DFT results

1. α-cristobalite SiO2(101) with 4.9 single silanols per nm², reaction O-WCl5* + H2O → O-WCl4(OH)* + HCl (co-reactant's ligand exchange; following O-H* + WCl6 → O-WCl5* + HCl; the grafted W is bonded to one O of the surface), 1.63 nm² cell: r²SCAN+rVV10 highest occupied level of the slab (before the step, relative to vacuum) -8.19 eV, lowest unoccupied level of the slab (before the step, relative to vacuum) -6.00 eV, highest occupied level of the slab (after the step, with any gaseous product gone, relative to vacuum) -7.92 eV, lowest unoccupied level of the slab (after the step, with any gaseous product gone, relative to vacuum) -5.31 eV